Q: What does r²SCAN give for ScZrSe2 (space group Imm2)?
A: The permittivity at 633 nm (ε1) is 6.6 and the permittivity at 633 nm (ε2) is 13.

Task: estimate the r²SCAN result for Ag5Zn2Ga4 (space group C2/m).
Answer: permittivity at 633 nm (ε1) -18 and permittivity at 633 nm (ε2) 28